BEEF-vdW predicts that In substituting for Ge in stannite Cu2ZnGeS4 in I-42m (1 in 5) has a substitution energy E$_{sub}$ of -0.28 eV.
HISS gives the (100) AlBaSiF surface in P4/nmm (4.2 Å thick layer) a calculated minimum direct energy gap of 1.293 eV.
r2SCAN predicts that a (001)-oriented film of AuMg$_{2}$Ba (film thickness ~13 Å, plane indexed on the ordered lattice) has a WF of 3.18 eV.
r2SCAN gives Pt6Cu5Sb in Immm an E$_{form}$ of -0.23 eV atom⁻¹.
PBEsol+DMFT predicts that neutral nickel on the silicon site in Ga$_{3}$NiSc$_{3}$Si$_{2}$ in P31m (27 atoms/cell) has a highest long-lived on-site d-electron moment in the paramagnetic (PM) phase of 0.044 μB and a largest instantaneous d-shell magnetic moment of 1.011 μB.
WC gives a neutral magnesium vacancy (site 2 of 3) in Zn$_{3}$Mg$_{5}$O$_{8}$ in P2/m (32-atom cell, μ$_{i}$ = μ$_{i}$(pure element)) (remark: doubtful: it includes the strain energy of another functional's geometry) an E$_{f}$ of 8.17 eV.
HISS+SOC predicts that Al$_{3}$RuTi$_{2}$ in P6$_{3}$/mmc has a density of states within about 0.4 eV of the Fermi energy of 0.525 states/eV per atom.
PBEsol predicts that Cu$_{2}$PdTi$_{2}$ in P4/nmm has an E$_{form}$ of -0.33 eV atom⁻¹.
r²SCAN+rVV10 predicts that MoW$_{2}$NbTe$_{8}$ in P3m1 has a length of lattice vector a of 3.576 Å and a c lattice constant of 28.27 Å.
PBEsol predicts that Sn$_{6}$Se$_{2}$S$_{3}$ in C2 has a density of states within about 0.4 eV of the Fermi energy of 0.310 states/eV per atom.
HISS predicts that GaMn$_{2}$ZrHf$_{3}$Sb$_{2}$ in Amm2 (remark: not the ground state; doubtful: it relaxed to a cell whose proportions differ from the given one's by over 8%) has a net magnetization of 0.79 μB/atom.
OFR2 gives PbAl$_{2}$La$_{2}$Ge$_{3}$ in P3m1 (remark: doubtful: it includes the strain energy of another functional's geometry) an E$_{form}$ of -0.49 eV atom⁻¹.
PBEsol+DMFT predicts that In$_{3}$AlGa$_{4}$Mn$_{4}$ in Imm2 (remark: not the ground state) has a calculated energy gap of 0.00 eV.
r²SCAN+D3(BJ)+SOC predicts that antimony substituting for selenium in Zn$_{4}$S$_{3}$Se in P6$_{3}$mc (substitution level 1/6) (remark: doubtful: it includes the strain energy of another functional's geometry) has a substitution energy E$_{sub}$ of 2.85 eV.
BLYP predicts that the (10-11) surface of MoPd2 in R-3m (11.9 Å film) has a density of states within about 0.2 eV of the Fermi energy of 1.122 states/eV per atom.
r2SCAN predicts that Al$_{3}$In$_{4}$Sb$_{7}$ in Cm has a calculated largest eigenvalue gap in the neighborhood of the Fermi level of 0.784 eV and a calculated electronic gap between occupied and empty levels of 0.784 eV.